Calculated properties

Within r²SCAN+rVV10, the band of the Hf-N stretch of NH2 bonded to Hf (mixed with the motion of the slab's own bonds; the higher in wavenumber of 2 such; one mode per cell) at the reacting site before the step N-HfCl(NH2)2* + NH3 → N-Hf(NH2)3* + HCl (earlier: HfCl4 binds at N-H and loses Cl as HCl, then NH3 replaces the grafted group's Cl with NH2, releasing HCl (twice)) on NH2/NH-terminated β-Si3N4(0001) (6.0 NH2 nm⁻², 6.0 NH nm⁻²) (A_cell = 1.5 nm²) (remark: not checked against measurements; less sure, as it couples to atoms that were held) is found to have an I_IR per cell (E ⊥ surface) of 21 km/mol.
an uncharged 180° domain wall in an SnS-type monolayer of SnGeSe2 (Ge and Se above, Sn and Se below) (walls begun at an upper-metal row, 10 cells per period with two walls) was studied in r²SCAN+rVV10 (remark: not checked against measurements; the wall may be at a saddle, and functionals differ widely), where its domain wall energy (negative if stripe domains are favored) equals 117.20 meV/Å, its wall width from the steepest gradient between rows equals 6.4 Å and its maximum polar displacement within a domain as a fraction of the single-domain value equals 1.1.
a bilayer of MoSiGeN4 (N-Ge-N-Mo-N-Si-N from the bottom) on MoSi2N4 in AbBcBbA BaAcAaB stacking (stacking order: bottom → top, anions: uppercase, in-plane lattices: strained to match) was studied in LDA (remark: not checked against measurements), where its valence-band maximum (VBM) vs. vacuum above the slab equals -4.812 eV and its E_C − E_vac,top equals -3.921 eV.
HfCp(NMe2)3 adsorbed on aminated monoclinic HfO2(001), with 3.8 bridging NH2 and 3.8 bridging OH per nm² (coverage 0.95 per nm², intact) was studied in RPBE-D3//r²SCAN+rVV10 (remark: not checked against measurements; the surface is metastable, as it has a lower form), where its ΔE_ads (negative means binding) equals -1.15 eV.
the gas-phase protolysis PtHCl(CO)2 + H2 → PtH2(CO)2 + HCl was studied in ωB97M-V//ωB97X-D3(BJ), where its quantum tunnelling correction factor at 100 °C from the Eckart model for the highest transition state equals 1.4, its quantum tunnelling correction factor at 200 °C from the Eckart model for the highest transition state equals 1.2, its quantum tunnelling correction factor at 300 °C from the Eckart model for the highest transition state equals 1.2 and its quantum tunnelling correction factor at 400 °C from the Eckart model for the highest transition state equals 1.1.
An O atom (of a hydroxyl; neighbours In at 2.19 Å (which has 6 O), In at 2.39 Å (6 O), In at 2.42 Å (6 O); H at 0.972 Å; 0.97 Å from the defect) at interstitial H (charge -1; as a hydroxyl; nearest metals In at 2.5 Å, In at 2.6 Å, In at 2.7 Å, In at 2.7 Å and In at 3.0 Å) in amorphous In-Ga-Zn oxide (In:Ga:Zn = 10:1:1) was studied in r²SCAN ΔSCF (remark: a learned potential made the glass; it may ionize in a larger cell; metals trap two of the electrons, and in HSE06 such forms are almost never as stable as charge +1; includes a lasting rearrangement of the glass; without the cell's charged background, about 0.2 eV higher per unit of positive charge), where its O 1s binding energy relative to the average for oxygen in the defect-free film equals 1.07 eV.
Ge diffusion along the Σ7 (21-30)[0001] symmetric tilt grain boundary in hcp Ru was studied in r2SCAN (remark: this method missed its lab check; may depend on the cell's width), where its change in diffusion activation energy from bulk to boundary (direction of lowest activation energy) equals -2.18 eV and its Q_gb,min − Q_bulk + E_seg equals -3.40 eV.
Within rev-vdW-DF2, an ordered monolayer of the thiol C6H6S (R-SH → RS* + ½ H2, R = phenyl) on clean Nb(110) (4.34 molecules per square nanometre, with 2 in the computational cell) (remark: not checked against measurements) is found to have a reaction energy per molecule relative to the uncoated surface and gas-phase molecules (negative = favorable) of -3.06 eV, a reaction energy per unit area relative to the uncoated surface and gas-phase molecules (negative = favorable) of -13.3 eV/nm² and a work function Φ of the uncoated substrate of 4.70 eV.
Within r²SCAN ΔSCF, the Nb_Zr-C_O complex in monoclinic zirconium(IV) oxide (charge -1, on the O site with 4 Zr at 2.15 to 2.27 Å, atom: C with 1 Nb at 1.93 Å and 3 Zr at 2.20 to 2.28 Å, part of the defect) (remark: such values missed their lab check) is found to have an initial-state contribution to the C 1s core-level shift relative to interstitial C in charge state +4 of -9.59 eV.
a single Pd atom adsorbed on monolayer hexagonal BN was studied in r²SCAN+rVV10, where its shortest interatomic distance to N at the equilibrium adsorption site (lowest in energy) equals 2.12 Å, its height above the topmost atom of the clean surface at the most stable adsorption site equals 2.16 Å, its net atomic charge from Bader analysis at the most stable site equals 0.05 e and its abs(μ_spin) on the adatom (Hirshfeld, lowest site) equals 0.00 μ_B.
Within PBEsol, the band of the O-H stretch of hydrogen-bonded OH bonded to Si (the lower in wavenumber of 2 such; one mode per cell) at the reacting site after the step O-H* + SiMe3(OEt) → O-SiMe2(OEt)* + CH4 on SiO2(101) (α-cristobalite, 4.9 single silanols/nm²) (A_cell = 1.6 nm²) (remark: such values missed their lab check in r2SCAN+rVV10; the product may have lower forms) is found to have a harmonic frequency of 3219 cm^-1.
Al on Sn's site next to Nb on Sn's site in rutile SnO2 (space group P42/mnm) (charge +1, spin 1/2, about Cs symmetry, nucleus: O with 1 Al at 2.03 Å and 2 Sn at 2.22 to 2.25 Å, with the most spin) was studied in HSE06, where its N_p↑ − N_p↓ in the atom's PAW sphere equals 0.700 electrons.
Within transition-state theory on rev-vdW-DF2//r²SCAN+rVV10, the etch step *AsH2 + *AsH → *As + AsH3(g) (AsH3 forming from AsH2 and a neighbouring AsH; once the site has reacted with 3 HBr) on clean (110) surface of InAs (A = 1.57 nm² per surface cell) (remark: not checked against measurements; a higher saddle may lie on the way; the initial surface may have a lower form) is found to have a log10 k for crossing the barrier at 25 °C (k in s⁻¹) of -5.2, a log10 k for crossing the barrier at 250 °C (k in s⁻¹) of 2.9 and a log10 k for crossing the barrier at 600 °C (k in s⁻¹) of 7.2.
The Hf_Ga-Fe_Ga complex in monoclinic gallium sesquioxide (charge +1, spin 5/2, on the Ga site with 6 O at a mean 2.00 Å and the Ga site with 6 O at a mean 2.00 Å, about C1 symmetry, nucleus: Fe with 6 O at 1.92 to 2.18 Å, part of the defect and with the most spin) was studied in r²SCAN on HSE06 geometries (remark: transition-metal guests' couplings missed their lab check; the orbital term is left out, and may be large), where its ⁵⁷Fe Fermi contact coupling equals -16.7 MHz and its iron-57 axial hyperfine constant (A∥ − A_iso)/2 equals 0.12 MHz.
A Pt_i center in α-aluminum(III) oxide (charge -1, spin 1/2, about C1 symmetry, nucleus: Al with 5 O at 1.79 to 2.07 Å, 2.31 Å from the atom with the most spin) was studied in HSE06 (remark: this charge is never the stable one), where its ²⁷Al quadrupolar coupling constant equals -11.4 MHz, its quadrupole asymmetry parameter equals 0.57, its atomic spin population (Voronoi partitioning) equals 0.048 electrons, its N_s↑ − N_s↓ in the atom's PAW sphere equals 0.012 electrons, its N_p↑ − N_p↓ in the atom's PAW sphere equals 0.012 electrons and its integrated d spin density inside the atomic PAW sphere equals 0.004 electrons.
Within RPBE ΔSCF on r²SCAN+rVV10 geometries, an N atom (in NH2; bonded to 2 H, and to 2 Co of the surface) of the adsorbed product of the step NH3 → NH2* + H* (NH3 dissociates at a bond to H) on clean Co(0001) (adsorbate coverage of 1.19 per nm²) (remark: the product may have lower forms) is found to have a N 1s binding energy (referenced to the Fermi level, calibrated to one measured line) of 397.73 eV.
the reaction (CH3)2NNH2* → N(CH3)2* + NH2* on Ir(111) precovered with 7.8 Cl per nm² (1.03 nm² cell) was studied in harmonic transition-state theory on r²SCAN+rVV10//rev-vdW-DF2 (remark: the same calculation in rev-vdW-DF2 missed its lab check on clean surfaces' barriers; the barrier may be too high, as the path starts above the reactants' lowest state; the saddle has no imaginary mode on a rigid slab; the layer rearranges into a higher form than its reference, and a lower one may exist; the search may have missed a lower arrangement of the layer; any barrier to entering the layer is left out; may be too fast, as any rise to the separated fragments isn't counted), where its log₁₀ of the reaction probability per gas-surface collision at 300 °C, without blocking by the layer equals -6.6.
Within r2SCAN, an O atom (bonded to 1 Ga and 2 Zn; 3.64 Å from the defect) at interstitial H (charge -1; as H on metal; nearest metals Zn at 1.7 Å, Zn at 1.7 Å, Ga at 2.9 Å, Zn at 3.2 Å and Zn at 3.2 Å) in amorphous Ga-Zn oxide (Ga:Zn = 1:5) (remark: such values missed their lab check; a learned potential made the glass; usually not the lowest form at this charge) is found to have an oxygen-17 quadrupolar coupling C_Q of 4.73 MHz and a η (EFG) of 0.02.
Rh(CH2CHCH2)3 adsorbed on Rh(111) with an H precoverage of 5.1 nm⁻² (lateral cell area: 1.57 nm²) was studied in rev-vdW-DF2, where its intra-adsorbate C–H bond length equals 1.24 Å.
Within r²SCAN molecular dynamics, one impact of a neutral 50 eV Ar atom on (100) surface of silicon, initially bare with p(2×2) buckled dimers, after addition of 13.5 fluorine atoms per square nanometer (incident along the normal, on a line that passes 1.99 Å from F 0.9 Å above the top and 1.23 Å from F 0.2 Å below the top, slab at 0 K, depths below the host's highest atom, negative above it) (remark: one trajectory, not a mean) is found to have an instantaneous separation r between the projectile and its nearest neighbour at 22.5 fs of 1.64 Å, an instantaneous separation r between the projectile and its nearest neighbour at 27.5 fs of 1.99 Å, an instantaneous separation r between the projectile and its nearest neighbour at 83.5 fs of 2.58 Å, an instantaneous separation r between the projectile and its nearest neighbour at 226.3 fs of 2.74 Å, an instantaneous separation r between the projectile and its nearest neighbour at 445.3 fs of 2.64 Å and an instantaneous separation r between the projectile and its nearest neighbour at 697.3 fs of 2.62 Å.
Within PBEsol with a finer k-mesh on r²SCAN+rVV10 geometries, the NbN/Al0.86Sc0.14N/NbN stack in short circuit ((0001)-oriented wurtzite film, Nb-terminated (111) electrodes) (single-domain film of 8 cation layers, zigzag-chain ordering of the minority cation, abrupt interfaces, rocksalt NbN coherently strained to the film) (remark: the same calculation in HSE06 missed its lab check) is found to have a Φ_n (P pointing away from the interface) of 0.91 eV, a φ_Bn at the interface where P points from the film into the electrode of 1.81 eV, a Φ_p (P pointing away from the interface) of 2.54 eV and a Φ_p (P pointing toward the interface) of 1.64 eV.
Within RPBE//rev-vdW-DF2, the decomposition of surface-bound HCOOH to surface-bound COOH and H on Mo(321) with 7.2 coadsorbed Cl atoms per nm² (lateral cell area: 1.11 nm²) (remark: not checked against measurements; the layer rearranges into a higher form than its reference, and a lower one may exist) is found to have an energy of reaction with all species adsorbed separately of -0.68 eV.
Within r²SCAN on r²SCAN+rVV10 geometries, the reaction Si-C + HCl → Si-Cl + H-C of one molecule with one Si-C bond in a-SiOCN (11 at.% H, Si40O40N18C10H14 supercell) (at one 1.98 Å bond picked for a low product, with the attacked Si bonded to 2 O, 1 N and 1 C, and the leaving C to 2 H and 2 Si at angles of 97°, 109° and 140° to the bond) (remark: the same calculation in r2SCAN+rVV10 missed its lab check on reaction energies; the glass is a bond-switching model) is found to have a product-state energy with the free molecule plus empty glass as the zero of energy (negative = more stable) of -2.50 eV.
Within r²SCAN on HSE06 geometries, the Li_i-Cd_Ga complex in hexagonal gallium mononitride (charge +1, spin 1/2, about Cs symmetry, nucleus: Ga with 4 N at 1.94 Å, 1.94 Å from the atom with the most spin, mean of 2 alike) is found to have a ⁶⁹Ga quadrupole coupling constant of 7.51 MHz and an atomic spin population (Voronoi partitioning) of -0.003 electrons.